Simulation summary

Zr$_{3}$Sr$_{2}$O$_{8}$ (#12), under 8 GPa pressure | PBEsol | orientationally averaged effective hole mass (harmonic average) 1.969 m_e
SnHgNa$_{2}$SSe$_{3}$ (#8) | HSE06 (remark: doubtful) | orientationally averaged effective hole mass (harmonic average) 1.010 m_e
Zn$_{8}$SeTe$_{7}$ (#25) | GLLB-SC | orientationally averaged effective hole mass (harmonic average) 0.214 m_e
8H-carborundum (#186), biaxial ε$_{∥}$ = -2.4%, (11$\bar{2}$0) plane | mBJ | orientationally averaged effective hole mass (harmonic average) 0.592 m_e [lab value: unstrained SiC (6H, P63mc): hole mass = 1 m_e (single overall value)]
aluminium tetraoxycarbide (#36), ε_[001] = +1%, uniaxial | PBEsol (remark: doubtful) | orientationally averaged effective hole mass (harmonic average) 6.233 m_e
WZrAg$_{2}$O$_{6}$ (#146) | PBEsol (remark: doubtful) | orientationally averaged effective hole mass (harmonic average) 2.594 m_e
Al$_{2}$Ga$_{3}$In$_{2}$P$_{7}$ (#160), ε_[1$\bar{1}$00] = +1.5%, uniaxial | r²SCAN | orientationally averaged effective hole mass (harmonic average) 0.318 m_e | E(ε) − E(0) 1.853 meV/atom | σ$_{uniaxial}$ (tensile > 0) 1.851 GPa
La2S2HF (Ama2) | r²SCAN | orientationally averaged effective hole mass (harmonic average) 1.220 m_e | E − E(P$\bar{6}$m2 ordering) 0.337 meV/atom
LiBa2CuO4 (P4/mmm) | N12 (remark: doubtful: the gap is so narrow that the bands may be inverted) | orientationally averaged effective hole mass (harmonic average) 1.207 m_e
SnPb3STe3 (P3m1) | PBEsol | orientationally averaged effective hole mass (harmonic average) 0.161 m_e
Ta$_{4}$GaIn$_{3}$O$_{16}$ (#5) | MN15-L | orientationally averaged effective hole mass (harmonic average) 2.088 m_e
CaIrO3-type Al2O3 (Cmcm) | LMBJ | orientationally averaged effective hole mass (harmonic average) 1.206 m_e
Hf2CN4 (P-3m1), +1% biaxial strain in the (0001) plane | LDA | orientationally averaged effective hole mass (harmonic average) 1.315 m_e | E(ε) − E(0) 2.065 meV/atom | mean biaxial stress (tension positive) 3.282 GPa
Mo$_{2}$MgCaN$_{6}$ (#1) | SCAN | orientationally averaged effective hole mass (harmonic average) 1.141 m_e
Rb2MgCl2Br2 (I4/mmm) | LDA | orientationally averaged effective hole mass (harmonic average) 1.614 m_e | G$_{VRH}$ 9.85 GPa | VRH Young's modulus 26.36 GPa | single-crystal elastic constant C11 55.12 GPa | single-crystal elastic constant C12 16.79 GPa
LiIn2AsS2 (I-4m2) | PBEsol | orientationally averaged effective hole mass (harmonic average) 0.255 m_e | G$_{VRH}$ 19.62 GPa | VRH Young's modulus 51.10 GPa | single-crystal elastic constant C11 88.68 GPa | single-crystal elastic constant C12 22.23 GPa